Calculated properties

According to r2SCAN+D3(BJ), Cd substituting for Ag in AgSe (F-43m) (1 in 16) has a density of states N(E) averaged over approximately E_F ± 0.4 eV of 0.766 states/eV per atom. At the MS2 level, the Pb_Al defect (site 2 of 3) in indium aluminum arsenide (InAl5As6) (P-3m1) (20% Pb) shows a density of states N(E) averaged over approximately E_F ± 0.4 eV of 0.322 states/eV per atom. According to GGA-PBEsol, the Ti_Ta defect in tantalum chromium aluminum carbide (TaCrAlC) (P-3m1) (12.5% Ti) (remark: doubtful: the average over energy may be far from the value at the Fermi level itself, and can even change the other way) has a density of states N(E) averaged over approximately E_F ± 0.4 eV of 0.569 states/eV per atom. At the GGA-PBE level, the V_Sn^{0} defect in Ti2CSn MAX phase (P63/mmc) (32-atom cell) shows a density of states N(E) averaged over approximately E_F ± 0.4 eV of 0.560 states/eV per atom. According to r²SCAN, In3GaAs2Sb2 (Pm) has a density of states N(E) averaged over approximately E_F ± 0.4 eV of 0.363 states/eV per atom. At the GGA-PBEsol level, the In_Sn defect (site 1 of 2) in Ag3Cu3Sn2 intermetallic (Pmm2) (25% In) shows a density of states N(E) averaged over approximately E_F ± 0.4 eV of 0.276 states/eV per atom. At the GGA-PBEsol level, Li4MgHg3 (Im-3m) shows a density of states N(E) averaged over approximately E_F ± 0.4 eV of 0.349 states/eV per atom. According to GGA-PBE, titanium palladium silicide (Ti2Pd3Si2) (R3m) has a density of states N(E) averaged over approximately E_F ± 0.4 eV of 0.438 states/eV per atom. According to GGA-PBEsol, the B_i^{0} defect in cubic ZrN (32-atom cell) has a density of states N(E) averaged over approximately E_F ± 0.4 eV of 0.286 states/eV per atom. At the GGA-PBE level, Si2GeC (P63mc) shows a density of states N(E) averaged over approximately E_F ± 0.4 eV of 0.196 states/eV per atom and an energy relative to the composition-weighted average of SiC and SiGe in their P63mc forms of 484.5 meV/atom. At the GGA-PBEsol level, hexagonal Pd2Ge (P-62m) shows a density of states N(E) averaged over approximately E_F ± 0.4 eV of 0.237 states/eV per atom and a highest Gamma-point phonon wavenumber of the calculated cell of 245.1 1/cm. At the GFN1-xTB (tight binding) level, a freestanding sheet of W2SnMoS6Se2 shows a density of states N(E) averaged over approximately E_F ± 0.4 eV of 0.398 states/eV per atom. According to rev-vdW-DF2, the As_Se defect (next to 2 Ge and 1 Sn) in SnGeSe4 (P2/m) (1 in 16) has a density of states N(E) averaged over approximately E_F ± 0.4 eV of 0.322 states/eV per atom. At the GGA-PBEsol level, zirconium titanium nitride (ZrTi2N3) (P-3m1) shows a density of states N(E) averaged over approximately E_F ± 0.4 eV of 0.371 states/eV per atom. At the r²SCAN level, the O_i^{0} defect in Sn2GeSi (P3m1) (32-atom cell) shows a density of states N(E) averaged over approximately E_F ± 0.4 eV of 0.099 states/eV per atom. According to r²SCAN, Nb2W2S7Se (Pm) (remark: doubtful) has a density of states N(E) averaged over approximately E_F ± 0.4 eV of 0.425 states/eV per atom.